Computed values

rev-vdW-DF2 run on CHCHCHCHCCHC* → CCHCHCHCCHC* + H* on Ni(111) (remark: not checked against measurements) finished: reaction energy at infinite separation of the adsorbed species = -0.10 eV
RPBE//rev-vdW-DF2 run on the reaction BH2F* → BHF* + H* on Mo(111) finished: barrier height from the adsorbed reactant to the transition state = 0.21 eV, energy of the activated complex relative to the reactant in the gas phase = -1.10 eV
transition-state theory on rev-vdW-DF2//r2SCAN+rVV10 run on amorphous MoO3 with 4.1 OH per nm² (a model of molybdenum's native oxide), reaction O-H* + Ru(EtCp)(NC4H4) → O-Ru(EtCp)* + pyrrole (Ru(EtCp)(NC4H4) = (ethylcyclopentadienyl)(pyrrolyl)ruthenium), 1.46 nm² cell, gas at 10 Pa (remark: this method missed its lab check on sticking probabilities; an upper limit; from a constrained structure, not a true saddle; one patch of a glass that a learned potential made; with estimated vibrations) finished: lg(r_net / s⁻¹) per site, competing pathways excluded, T = 150 °C = 4.2, lg(r_net / s⁻¹) per site, competing pathways excluded, T = 250 °C = 4.1, lg(r_net / s⁻¹) per site, competing pathways excluded, T = 350 °C = 3.7, lg(r_net / s⁻¹) per site, competing pathways excluded, T = 450 °C = 3.1
LDA on r2SCAN+rVV10 geometries run on free-standing HfO2 slab (parent phase: monoclinic P21/c, orientation: (001), cation layers: 4), H2O coverage of 2 per 26 Å² on each side (remark: not checked against measurements) finished: E_form from bulk monoclinic P21/c and free molecular H2O at 0 K = -166.2 meV per cation